DFT results

Crystal	System	Theory	Remark	Fraction of the CBM state localized on layer 5 from the bottom [%]	Fraction of the CBM state localized on layer 6 from the bottom [%]
6-layer MoS$_2$ with stacking sequence AbA-BcB-AbA-BcB-CaC-AbA	anion positions in capital letters, lowest atomic plane first	HSE06 on r2SCAN+rVV10 geometries	not checked against measurements	0.00	0.00